First-principles data

K2PtS2 (Immm); PBEsol; enthalpy of formation: -1.0 eV/atom
CuAgLi (P3m1); HSE06; enthalpy of formation: 0.0 eV/atom